cubic Sc20Zr7N26 (Fm-3m, #225) by r²SCAN, for the best-conducting or the mean polarisation (remark: above a zero of ε1 at 2.03 eV that is too damped to count) → lowest plasmon energy (best-conducting or mean polarization) 13.65 eV
monoclinic MgZnSc3SbS8 (P2_1/m, #11) by HSE06 hybrid DFT → computed energy band gap 2.1 eV
Ti6PbTe (Pm-3), (211) surface by r²SCAN+rVV10 → WF 3.7 eV
orthorhombic silicon disulfide (Pna2_1, #33) by r2SCAN meta-GGA → bulk modulus B_0 29 GPa
triclinic ordered Hf0.875Ti0.125O2 (P1, #1) by HSE06 hybrid DFT → net magnetization 0.0 μB/atom
monoclinic AgFeGe2O6 (C2/c, #15), temperature: 300 by r²SCAN+U → four-phonon contribution to the total scattering rate of heat-carrying phonons at room temperature (BTE, r2SCAN+U) 21.9 %, mean free path at which the normalized cumulative κ_ph reaches 0.5 at room temperature in r²SCAN+U BTE calculations 7.2 nm
triclinic Al2Ge2O7 (P-1, #2) by Boltzmann equation in the hybrid HSE06 → off-diagonal fraction κ_OD/κ_L at room temperature from phonon Boltzmann transport at the HSE06 level 4.72 %, κ_L anisotropy (max/min) at room temperature from the HSE06 phonon BTE 1.24, HSE06-BTE phonon thermal conductivity at room temperature, minimised over all directions 12.29 W/(m K), average fractional linewidth Γ/ω at room temperature from the HSE06 phonon BTE 1.09 %, directionally averaged HSE06 κ_L at room temperature 13.5 W/(m K)
monoclinic Ti8C4N3 (C2/m, #12) by r2SCAN meta-GGA → ħω_p (r²SCAN) 3.58 eV, 300 K resistivity of 8-nm-wide square nanowires calculated with the r²SCAN functional 37.7 micro-ohm cm, electrical resistivity due to phonon scattering at 77 K, calculated with Ziman's formula and the r2SCAN functional 1.04 micro-ohm cm, Drude relaxation time at room temperature (r2SCAN) 15.5 fs, r2SCAN phonon-limited TCR at room temperature 0.510 % per K, ρ_max/ρ_min over crystal directions in r2SCAN 1.13